First-principles data

Formula	Symmetry	Case	Functional	Remark	Result
amorphous InGaZnO4 with 6.9 OH per nm²	-	reaction O-[C3H9Si]* + HfCl4 → O-HfCl3* + [C3H9Si]Cl at a full inhibitor layer of (dimethylamino)trimethylsilane (bound by SiMe3(NMe2) + H* → SiC3H9* + C2H7N; 3.4 per nm²), less one molecule per cell,, 1.16 nm² cell	r2SCAN+rVV10	not checked against measurements; includes a rearrangement of the surface; one patch of a glass that a learned potential made; the slab has a lower form	overall reaction energy, separated reactants to separated products -0.61 eV
S vacancy in free-standing monolayer 2H-MoS2 under 2% biaxial tensile strain	-	-	dielectric-dependent range-separated hybrid r2SCAN	a charge is only barely stable	most stable charge state for EF at midgap 0.00 e; highest accessible stable charge state q 1 e; stable charge state, min. -1 e
splitting of surface-bound HI into adsorbed hydrogen and iodine atoms on Al-terminated Al3Ti(110)	-	-	optB88-vdW//rev-vdW-DF2	the same calculation in rev-vdW-DF2 missed its lab check; the saddle has no imaginary mode on a rigid slab; the top lies below the separated reactants or products	activation energy from the adsorbed reactant -0.01 eV; TS energy vs. gas-phase reactant -0.35 eV
gallium zinc oxide (amorphous, 1 Ga per 1 Zn)	-	Ga atom (neighbours O at 1.75, 1.83 and 1.83 Å; nearest metal Zn at 2.66 Å; 2.08 Å from the defect) at an O vacancy holding one H (charge 0; as H on metal; the missing O was bonded to 2 Ga and 2 Zn; nearest metals Zn at 1.9 Å, Ga at 2.1 Å, Ga at 2.1 Å, Zn at 2.3 Å and Zn at 3.2 Å)	HSE06 on r2SCAN geometries	a learned potential made the glass; this form is never the stable one in HSE06	site-projected s spin magnetisation (PAW sphere) 0.026 electrons; p-orbital spin population in the atom's PAW sphere 0.074 electrons; d spin density integrated over the atom's PAW sphere 0.021 electrons
N in place of O in a stack of (010) monoclinic HfO2 between (001) TiN electrodes	-	interface #1, 7.0 Å from the electrode's outermost atomic layer, in the monoclinic phase of HfO2, CN = 3 (Hf), 9.4×10¹³/cm²	LAK	one site in one model	defect charge state q at the Fermi level of the electrode -1 e; Bader electrons gained by the electrode from the defect -0.55; Bader partial charge of N -1.80 e
amorphous SiO2 between W(110) electrodes with 1.8 more O per nm²	-	O atom (bonded to 2 Si at 1.62 to 1.64 Å with an angle of 130°; 4.7 Å into the amorphous SiO2 from the electrode's outer plane) in a stack	r2SCAN	one small model of the interface; the stack has a lower, rebuilt form	ground-state QTAIM charge of O -1.68 e; number of screening electrons drawn onto the core-hole atom in states within roughly 1 eV of the Fermi energy 0.00
Al monovacancy on the Al termination of CsCl-type RuAl(111)	-	unreconstructed surface, lowest-energy termination	PBEsol + transition-state theory with r2SCAN vibrations	the same calculation in r2SCAN missed its lab check on pure metals' adatoms; this ideal face wouldn't be stable in equilibrium; uses lower magnetic states in which it wasn't relaxed	common logarithm of the diffusion coefficient of the individual defect in cm²/s at 300 °C -12.4; log10(δD_s / cm³ s⁻¹) at 100 °C, stoichiometric crystal -35.0; log10(δD_s / cm³ s⁻¹) at 300 °C, stoichiometric crystal -26.7; log10(δD_s / cm³ s⁻¹) at 400 °C, stoichiometric crystal -24.4
Zn2SnO4	P4122	In on Zn's site, on the 4a site with 6 O neighbours at a mean 2.13 Å, with the pure elements as reservoirs	HSE06	not checked against measurements	formation energy for EF in the middle of the band gap -0.81 eV; stable charge state q at midgap EF 1 e; formation energy (charge +1, Fermi level at VBM) -2.48 eV